Computed values

Q: What does LAK on r2SCAN geometries give for a Ga atom (bonded to 4 O; 3.51 Å from the defect) at interstitial H (charge -1; as H on metal; nearest metals In at 1.8 Å, In at 2.3 Å, Ga at 3.2 Å, Zn at 3.5 Å and Ga at 3.5 Å) in low-density a-InGaZnO$_4$ model with ρ = 5.53 g·cm⁻³ (remark: such values missed their lab check; a learned potential made the glass; usually not the lowest form at this charge)?
A: The ⁷¹Ga C_Q is 14.3 MHz.

Task: estimate the LAK on r2SCAN geometries result for a Ga atom (bonded to 4 O; 2.68 Å from the defect) at interstitial H (charge +1; as a hydroxyl; nearest metals Ga at 2.4 Å, Ga at 2.4 Å, Ga at 2.7 Å, Ga at 2.7 Å and Ga at 2.7 Å) in Ga$_2$O$_3$ (amorphous) (remark: such values missed their lab check; a learned potential made the glass).
Answer: ⁷¹Ga C_Q -11.9 MHz